Calculated properties

Formula, Space group, System, Functional, Remark, Result
cubic In2O3, -, "Se at the O position, lowest-energy configuration for each charge state", r²SCAN, not checked against measurements, "minimum principal component of the elastic dipole tensor, charge state +2, Fermi level at the valence band maximum (positive for expansion) 13.5 eV; middle eigenvalue of the elastic dipole tensor, charge state +2, EF at the valence band maximum (positive for lattice expansion) 17.9 eV; most positive principal value of the elastic dipole tensor for charge state +2, Fermi level pinned at the VBM (positive for an expansive defect) 27.2 eV"
diamond (C), -, "complex of As at a substitutional site and N at a substitutional site, lowest-energy configuration for each charge state", HSE, -, "minimum principal component of the elastic dipole tensor, charge state +1, Fermi level at the valence band maximum (positive for expansion) 24.9 eV; middle eigenvalue of the elastic dipole tensor, charge state +1, EF at the valence band maximum (positive for lattice expansion) 30.4 eV; most positive principal value of the elastic dipole tensor for charge state +1, Fermi level pinned at the VBM (positive for an expansive defect) 52.7 eV"
wurtzite ZnO, -, "complex of Li at the Zn position and an O vacancy defect, lowest-energy configuration for each charge state", r²SCAN, not checked against measurements, "minimum principal component of the elastic dipole tensor, charge state +1, Fermi level at the valence band maximum (positive for expansion) 6.1 eV; middle eigenvalue of the elastic dipole tensor, charge state +1, EF at the valence band maximum (positive for lattice expansion) 7.9 eV; most positive principal value of the elastic dipole tensor for charge state +1, Fermi level pinned at the VBM (positive for an expansive defect) 8.8 eV"
2H-AlN, -, "complex of La at the Al position and an Al vacancy defect, lowest-energy state along the hop path", GGA-PBEsol, not checked against measurements, "minimum principal component of the elastic dipole tensor, charge state -3, Fermi level at the valence band maximum (positive for expansion) -2.8 eV; middle eigenvalue of the elastic dipole tensor, charge state -3, EF at the valence band maximum (positive for lattice expansion) 36.8 eV; most positive principal value of the elastic dipole tensor for charge state -3, Fermi level pinned at the VBM (positive for an expansive defect) 40.0 eV"
diamond cubic Si, -, "complex of a single vacancy and a single vacancy, lowest-energy configuration for each charge state", HSE, -, "minimum principal component of the elastic dipole tensor, charge state +1, Fermi level at the valence band maximum (positive for expansion) -36.6 eV; middle eigenvalue of the elastic dipole tensor, charge state +1, EF at the valence band maximum (positive for lattice expansion) -7.9 eV; most positive principal value of the elastic dipole tensor for charge state +1, Fermi level pinned at the VBM (positive for an expansive defect) -0.5 eV"
cubic ZnS, -, "H at an interstitial site, lowest-energy state along the hop path", r²SCAN, not checked against measurements, "minimum principal component of the elastic dipole tensor, charge state -1, Fermi level at the valence band maximum (positive for expansion) 0.2 eV; middle eigenvalue of the elastic dipole tensor, charge state -1, EF at the valence band maximum (positive for lattice expansion) 1.9 eV; most positive principal value of the elastic dipole tensor for charge state -1, Fermi level pinned at the VBM (positive for an expansive defect) 3.0 eV"
θ-Al2O3, "C2/m, No. 12", "F at the O position, lowest-energy configuration for each charge state", DD-r2SCAN, not checked against measurements, "minimum principal component of the elastic dipole tensor, charge state +1, Fermi level at the valence band maximum (positive for expansion) 0.0 eV; middle eigenvalue of the elastic dipole tensor, charge state +1, EF at the valence band maximum (positive for lattice expansion) 2.6 eV; most positive principal value of the elastic dipole tensor for charge state +1, Fermi level pinned at the VBM (positive for an expansive defect) 3.3 eV"
HfO2, Pca21, "interstitial Pd, in the lowest form on its migration path", HSE, not checked against measurements, "lowest principal elastic dipole moment at charge 0 (positive sign: defect expands the lattice) 12.6 eV; P2 (q = 0), elastic dipole tensor eigenvalue with P1 ≤ P2 ≤ P3 (positive for expansion) 21.3 eV; largest principal value of the elastic dipole tensor in charge state 0 (positive for lattice expansion) 30.4 eV"
ordered Hf0.5Zr0.5O2, "Pc, No. 7", "complex of C at the O position and N at the O position, alloy with ordered site occupancies, energetically preferred defect structure taken separately for each charge", HSE, the supercell may bias an open shell's anisotropy; not checked against measurements, "lowest principal elastic dipole moment at charge 0 (positive sign: defect expands the lattice) -11.4 eV; P2 (q = 0), elastic dipole tensor eigenvalue with P1 ≤ P2 ≤ P3 (positive for expansion) 8.2 eV; largest principal value of the elastic dipole tensor in charge state 0 (positive for lattice expansion) 17.7 eV"
cubic Y2O3, -, "Zr at the Y position, lowest-energy configuration for each charge state", HSE, the supercell may bias an open shell's anisotropy; not checked against measurements, "lowest principal elastic dipole moment at charge 0 (positive sign: defect expands the lattice) -6.3 eV; P2 (q = 0), elastic dipole tensor eigenvalue with P1 ≤ P2 ≤ P3 (positive for expansion) -3.6 eV; largest principal value of the elastic dipole tensor in charge state 0 (positive for lattice expansion) -3.6 eV"
3C-SiC, -, "Si interstitial, lowest-energy configuration for each charge state", DD-r2SCAN, the spin is unsure; not checked against measurements, "minimum principal component of the elastic dipole tensor, charge state +2, Fermi level at the valence band maximum (positive for expansion) 11.3 eV; middle eigenvalue of the elastic dipole tensor, charge state +2, EF at the valence band maximum (positive for lattice expansion) 11.3 eV; most positive principal value of the elastic dipole tensor for charge state +2, Fermi level pinned at the VBM (positive for an expansive defect) 13.7 eV"
wurtzite GaN, P63mc, "Sb on Ga's site, in its lowest form at each charge", HSE, not checked against measurements, "minimum principal component of the elastic dipole tensor, charge state +1, Fermi level at the valence band maximum (positive for expansion) 11.9 eV; middle eigenvalue of the elastic dipole tensor, charge state +1, EF at the valence band maximum (positive for lattice expansion) 12.9 eV; most positive principal value of the elastic dipole tensor for charge state +1, Fermi level pinned at the VBM (positive for an expansive defect) 12.9 eV"
InGaZnO4, P2/m, "Al on Zn's site next to Li on Zn's site, with its cations ordered, in its lowest form at each charge", HSE, not checked against measurements, "lowest principal elastic dipole moment at charge 0 (positive sign: defect expands the lattice) -10.2 eV; P2 (q = 0), elastic dipole tensor eigenvalue with P1 ≤ P2 ≤ P3 (positive for expansion) -8.7 eV; largest principal value of the elastic dipole tensor in charge state 0 (positive for lattice expansion) -7.8 eV"
m-ZrO2, -, "Os at the Zr position, lowest-energy configuration for each charge state", r²SCAN, the supercell may bias an open shell's anisotropy; not checked against measurements, "lowest principal elastic dipole moment at charge 0 (positive sign: defect expands the lattice) -8.8 eV; P2 (q = 0), elastic dipole tensor eigenvalue with P1 ≤ P2 ≤ P3 (positive for expansion) -0.8 eV; largest principal value of the elastic dipole tensor in charge state 0 (positive for lattice expansion) 2.9 eV"
alpha-quartz SiO2, P3221, "interstitial Ga, in the lowest form on its migration path", GGA-PBEsol, a rival form or path lies close; not checked against measurements, "minimum principal component of the elastic dipole tensor, charge state +3, Fermi level at the valence band maximum (positive for expansion) -3.0 eV; middle eigenvalue of the elastic dipole tensor, charge state +3, EF at the valence band maximum (positive for lattice expansion) -0.8 eV; most positive principal value of the elastic dipole tensor for charge state +3, Fermi level pinned at the VBM (positive for an expansive defect) -0.3 eV"
diamond-cubic Ge, -, "W at a substitutional site, lowest-energy configuration for each charge state", r²SCAN, the spin is unsure, "minimum principal component of the elastic dipole tensor, charge state -1, Fermi level at the valence band maximum (positive for expansion) 1.3 eV; middle eigenvalue of the elastic dipole tensor, charge state -1, EF at the valence band maximum (positive for lattice expansion) 1.3 eV; most positive principal value of the elastic dipole tensor for charge state -1, Fermi level pinned at the VBM (positive for an expansive defect) 3.1 eV"
monoclinic Ga2O3, -, "complex of Sn at the Ga position and an O vacancy defect, lowest-energy configuration for each charge state", r²SCAN, not checked against measurements, "minimum principal component of the elastic dipole tensor, charge state +1, Fermi level at the valence band maximum (positive for expansion) 0.1 eV; middle eigenvalue of the elastic dipole tensor, charge state +1, EF at the valence band maximum (positive for lattice expansion) 1.4 eV; most positive principal value of the elastic dipole tensor for charge state +1, Fermi level pinned at the VBM (positive for an expansive defect) 5.8 eV"
beta-Si3N4, "P6_3/m, No. 176", "complex of a N vacancy defect and a Si vacancy defect, lowest-energy configuration for each charge state", r²SCAN, not checked against measurements, "minimum principal component of the elastic dipole tensor, charge state -1, Fermi level at the valence band maximum (positive for expansion) -23.3 eV; middle eigenvalue of the elastic dipole tensor, charge state -1, EF at the valence band maximum (positive for lattice expansion) -6.9 eV; most positive principal value of the elastic dipole tensor for charge state -1, Fermi level pinned at the VBM (positive for an expansive defect) -4.2 eV"
fcc Rh, -, "complex of Zn at a substitutional site and a single vacancy, lowest-energy state along the hop path", RPBE, a rival form or path lies close; the same calculation in PBEsol missed its lab check, lowest eigenvalue of the elastic dipole tensor (positive for lattice expansion) -6.9 eV; median of the three elastic dipole tensor eigenvalues (positive when the crystal tends to expand) -6.5 eV; largest principal value of the elastic dipole tensor (positive for lattice expansion) -6.0 eV
zinc-blende Si0.5Ge0.5, -, "complex of a Ge vacancy defect and O at an interstitial site, alloy with ordered site occupancies, energetically preferred defect structure taken separately for each charge", r²SCAN, not checked against measurements, "lowest principal elastic dipole moment at charge 0 (positive sign: defect expands the lattice) -14.5 eV; P2 (q = 0), elastic dipole tensor eigenvalue with P1 ≤ P2 ≤ P3 (positive for expansion) -14.1 eV; largest principal value of the elastic dipole tensor in charge state 0 (positive for lattice expansion) 3.7 eV"
zinc-blende InP, F-43m, "P on In's site next to interstitial H, in its lowest form at each charge", r²SCAN, -, "minimum principal component of the elastic dipole tensor, charge state +1, Fermi level at the valence band maximum (positive for expansion) -4.3 eV; middle eigenvalue of the elastic dipole tensor, charge state +1, EF at the valence band maximum (positive for lattice expansion) -4.3 eV; most positive principal value of the elastic dipole tensor for charge state +1, Fermi level pinned at the VBM (positive for an expansive defect) 5.9 eV"
Si2N2O, "Cmc2_1, No. 36", "complex of a Si vacancy defect and H at an interstitial site, lowest-energy configuration for each charge state", r²SCAN, the supercell may bias an open shell's anisotropy; not checked against measurements, "minimum principal component of the elastic dipole tensor, charge state -2, Fermi level at the valence band maximum (positive for expansion) 1.2 eV; middle eigenvalue of the elastic dipole tensor, charge state -2, EF at the valence band maximum (positive for lattice expansion) 8.5 eV; most positive principal value of the elastic dipole tensor for charge state -2, Fermi level pinned at the VBM (positive for an expansive defect) 12.2 eV"
rutile GeO2, P42/mnm, "Ni on Ge's site, in its lowest form at each charge", r²SCAN, the supercell may bias an open shell's anisotropy; not checked against measurements, "minimum principal component of the elastic dipole tensor, charge state -1, Fermi level at the valence band maximum (positive for expansion) 0.1 eV; middle eigenvalue of the elastic dipole tensor, charge state -1, EF at the valence band maximum (positive for lattice expansion) 0.2 eV; most positive principal value of the elastic dipole tensor for charge state -1, Fermi level pinned at the VBM (positive for an expansive defect) 8.7 eV"
zinc-blende BAs, -, "P at an interstitial site, lowest-energy state along the hop path", r²SCAN, not checked against measurements, "minimum principal component of the elastic dipole tensor, charge state -1, Fermi level at the valence band maximum (positive for expansion) 10.4 eV; middle eigenvalue of the elastic dipole tensor, charge state -1, EF at the valence band maximum (positive for lattice expansion) 13.0 eV; most positive principal value of the elastic dipole tensor for charge state -1, Fermi level pinned at the VBM (positive for an expansive defect) 35.7 eV"